Calculated properties

r²SCAN predicts that HfPtGa (space group F-43m) has a density of 12.50 g cm⁻³, a decomposition energy ΔEd (compound minus competing phases) of 144 meV/atom, a cohesive energy Ec of 5.86 eV per atom and a total density of states (TDOS) at EF of 1.54 per eV per atom.